DFT results

Compound & Space group & Case & observed & Theory & Remark & Result \\
\hline
Ga3AlO6 & Cm & neutral O vacancy (site 6 of 6), 30-atom cell, from the pure elements & - & SevenNet-0 (machine-learned potential) & - & formation energy E_f 5.2 eV \\
trigonal AsGa3PSb & P3m1, trigonal & - & - & DFT (PBE) & doubtful & Voigt–Reuss–Hill shear modulus 31.02 GPa; VRH Young's modulus 78.84 GPa; elastic stiffness constant C11 98.84 GPa; elastic stiffness constant C12 44.41 GPa; elastic stiffness constant C13 26.34 GPa; elastic stiffness constant C33 124.0 GPa \\
α-Zr & P63/mmc, hexagonal & - & a = 3.23, c = 5.14 Å (α), density = 6.51 g/cm³ (hexagonal, 298 K) & DFT (PBEsol) & - & unit-cell parameter a 3.183 Å; lattice parameter c 5.117 Å; mass per unit volume 6.747 g cm⁻³; average nearest-neighbor distance ⟨d_NN⟩ 3.150 Å; shortest interatomic contact 3.150 Å \\
tetragonal ordered Sc0.5Al0.5N & P4/mmm, tetragonal & - & - & SCAN & doubtful: it includes the strain energy of another functional's geometry & ΔH_f -1.7 eV/atom \\
trigonal S2Ti & P-3m1, trigonal & freestanding sheet, 3 layers & - & DFT-LDA & - & cleavage energy E_cl 0.4 J m⁻² \\
trigonal ordered Sn0.5Ge0.25Si0.25 & P3m1, trigonal & V_Sn^{0} (next to 1 Ge and 3 Si), under -0.75% of biaxial strain in the (0001) plane, 36-atom cell, from the pure elements & - & PBE+D3(BJ) & doubtful: it includes the strain energy of another functional's geometry & formation energy E_f 1.5 eV \\
(110)-oriented tetragonal CuHf2Pt surface & P4/mmm, tetragonal & 4.7 Å film & - & DFT (PBE) & - & DOS within ~0.2 eV of E_F 1.330 states/eV per atom \\
tetragonal O6RuSr2Ti & P4/mmm, tetragonal & La_Sr, 1 in 8 & - & DFT (PBE) & doubtful: it includes the strain energy of another functional's geometry & substitution energy E_sub -1.5 eV \\